compound  case  functional  remark  result
supported 2-atom Ti cluster on adsorbate-free C54-TiSi₂(001)  lowest-energy isomer located, incl. any surface reaction  r2SCAN+rVV10  may include a change of the surface itself; it reacts with the surface, and a lower structure may well be missing; the thin slab distorts; the surface is metastable, as it has a lower form  shortest Ti-Ti distance within the cluster 2.94 Å; shortest distance to a surface Si atom 2.53 Å; net Bader charge on the cluster 2.05 e; net Hirshfeld spin moment on the cluster 0.7 μB; adhesion energy against the free cluster frozen in this shape (positive if bound) 10.43 eV
Ti_2 cluster on the hydroxylated (1̄11) surface of monoclinic HfO₂ with 2.3 nm⁻² terminal OH and 2.3 nm⁻² bridging OH  lowest-energy isomer located, incl. any surface reaction  r2SCAN+rVV10  it reacts with the surface, and a lower structure may well be missing  shortest Ti-Ti distance within the cluster 2.57 Å; shortest distance to a surface O atom 1.86 Å; net Bader charge on the cluster 1.32 e; net Hirshfeld spin moment on the cluster 2.0 μB; adhesion energy against the free cluster frozen in this shape (positive if bound) 4.85 eV